When Ta2CSeS [#10] is calculated with DFT (LDA) (remark: doubtful: it includes the strain energy of another functional's geometry), the energy of mixing from Ta2CS2 and Ta2CSe2 in the R-3m structure is -0.779 meV/atom.